## Ni3B (trinickel boride) (space group R-3c)
SCAN results
density of states N(E) averaged over approximately EF ± 0.2 eV: 0.413 states/eV per atom

## Zn4Si (space group I-42m)
PBEsol results
density of states N(E) averaged over approximately EF ± 0.2 eV: 0.307 states/eV per atom
direction-averaged ωp: 7.266 eV
free-carrier plasma energy in the ab plane: 7.226 eV
Drude ħω_p (c-axis component): 7.344 eV
product of resistivity and electron mean free path, averaged over directions: 10.23 10⁻¹⁶ Ω m²
in-plane ρ0 × λ (⊥ c): 10.51 10⁻¹⁶ Ω m²

## Nb4Ag3 (space group P6/mmm)
MS-PBEl results
calculated energy gap: 0.00 eV

## Ag5Pt (space group Cmmm)
PBEsol results
remark: without LO-TO splitting
highest Γ-point phonon frequency: 184 cm-1

## K3MoO3F3 (space group R3)
LDA results
conduction-band effective mass: 2.77 mₑ

## Pt3Pd2Cu (space group P-3m1)
PBEsol results
room-temperature resistivity: 9.7 micro-ohm cm

## NaLiCuPS4 (space group I-4)
LDA results
conduction-band effective mass: 1.26 mₑ

## TiPtAuLi (space group I-4m2)
WC results
density of states N(E) averaged over approximately EF ± 0.2 eV: 0.698 states/eV per atom
average Fermi velocity: 4.825 10⁵ m/s